First-principles data

Calculations on a neutral vacant Se site in monoclinic CsAg3Se2 in C2/m with HSE06 yield a change in net magnetic moment per vacancy of 0.00 μ_B.
Calculations on a neutral Te vacancy in BiInTe in Pnma with r2SCANh yield a change in net magnetic moment per vacancy of 0.00 μ_B.